Calculated properties

Formula; System; Theory; Remark; Result
ZnSnO₃ (amorphous); reaction Sn-O + H2 → Sn-H + H-O of one molecule with one Sn-O bond, at one 1.96 Å bond picked for a low transition state, with the attacked Sn bonded to 5 O, and the leaving O to 2 Zn and 1 Sn at angles of 104° and 124° to the bond, with the molecule beside it, before it reacts; r²SCAN+rVV10; a learned potential made the glass; "Sn(attacked)–O(leaving) distance 1.97 Å; r(Sn_attacked–H_mol) for the molecule's attacking atom 2.78 Å; distance of the transferred hydrogen from the incoming molecule's attacking hydrogen 0.75 Å; distance of the transferred hydrogen atom from the leaving oxygen atom 1.89 Å"
SnO₂ (amorphous); reaction Sn-O + NH3 → Sn-NH2 + H-O of one molecule with one Sn-O bond, at a single Sn–O bond (length 2.04 Å) picked for a low-lying product, the Sn attacked having 6 O bonded and the O leaving having 2 Sn, angled 141° to the bond, molecule beside it, pre-reaction; r²SCAN+rVV10; "a learned potential made the glass; other bonds change too"; "Sn(attacked)–O(leaving) distance 4.09 Å; distance of the molecule's nitrogen atom from the attacked tin atom 2.08 Å; distance between the attacking molecule's nitrogen and the transferring hydrogen 1.08 Å; distance of the transferred hydrogen atom from the leaving oxygen atom 1.48 Å"